DFT results

Task: estimate the LDA result for Cu2MgSe2 (No. 115).
Answer: formation energy -0.5 eV per atom

Task: estimate the SevenNet-0 (machine-learned potential) result for RuTiPb2O6 (No. 87) (uniaxially strained by -1.6% along [001]).
Answer: volume 12 Å³ per atom